formula, symmetry, case, functional, result, expt.
rhombohedral HfWMoC2, "R3m, No. 160", -, PET-MAD-S 1.6 (machine-learned potential), bulk modulus B0 245 GPa, -
ZnO, -, ε_biax = +1% in the (0001) plane, DFT-r2SCAN, hole effective mass mh* harmonically averaged over directions 0.552 mₑ; strain energy per atom 1.743 meV per atom; mean in-plane stress σ∥ (positive = tensile) 2.295 GPa, "unstrained ZnO (wurtzite, P63mc): hole mass = 0.59 m_e (single value)"